Within PET-OMat-S (machine-learned potential), Ti4InC2P(11-20) surface [No. 187] (6.2 Å film) is found to have a surface energy of 2.1 J m⁻².
Within SOGGA11, a neutral Co vacancy (site 1 of 2) in RhCo3Al4 [P4/mmm] (32-atom cell) is found to have a maximum local spin moment of 0.096 μB.
Within hybrid DFT (HSE06), the (100) surface of Fe2PdNi [I4/mmm] (5.4 Å film) (remark: doubtful: it includes the strain energy of another functional's geometry) is found to have a surface energy of 1.8 J m⁻².
A Sn atom occupying a Ge lattice site (Sn_Ge) in La3Al4Ge2 [No. 12] (1 in 6) was studied in DFT (PBEsol), where its N(E) within ~0.4 eV of E_F equals 0.406 states/eV per atom.